First-principles data

* Σ77 (645)[11-2] symmetric tilt grain boundary in bcc Mo: PBEsol + Landauer transport (remark: the same calculation in r2SCAN missed its lab check) specific resistance 0.760 fΩ m², R̄ 48.7 %, Landauer G/A 0.6403 ×10¹⁵ S/m²
* the asymmetric 27.8° grain boundary (2 -8 7)/(-10 4 1) (Σ13) in bcc W: PBEsol + Landauer transport (remark: the same calculation in r2SCAN missed its lab check) specific resistance 1.39 fΩ m², average reflection probability R for electrons incident from the (2 -8 7) grain 55.0 %, average reflection probability R for electrons incident from the (-10 4 1) grain 57.2 %, Landauer G/A 0.4047 ×10¹⁵ S/m²
* asymmetric 38.8° grain boundary (-8 -11 10)/(16 -5 -2) (Σ95) in fcc Cu: PBEsol + Landauer transport (remark: the same calculation in r2SCAN missed its lab check; may not be converged) specific resistance 0.205 fΩ m², average reflection probability R for electrons incident from the (-8 -11 10) grain 17.7 %, average reflection probability R for electrons incident from the (16 -5 -2) grain 20.0 %, Landauer G/A 0.9176 ×10¹⁵ S/m²
* Σ25 (534)[11-2] symmetric tilt grain boundary in fcc Ir: PBEsol+SOC + Landauer transport (remark: the same calculation in r2SCAN missed its lab check; may not be converged) specific resistance 0.619 fΩ m², R̄ 53.5 %, Landauer G/A 0.8641 ×10¹⁵ S/m²